DFT results

Q: What does r2SCAN give for Ni2Co [P-3m1, no. 164]?
A: The G is 104 GPa, the Young modulus is 270 GPa, the Poisson's ratio is 0.30, the theoretical density is 9.23 g/cm^3, the modulus of hydrostatic compression is 220 GPa and the universal elastic anisotropy (A_U) is 1.3.